## SrBiSbO6 (P312), under 10 GPa pressure
GGA-PBEsol results
lowest optical phonon at the zone centre (negative if imaginary): 87.39 cm⁻¹
mean electronic relative permittivity: 4.072
long-wavelength refractive index (mean over directions): 2.018
birefringence (extraordinary less ordinary index): -0.238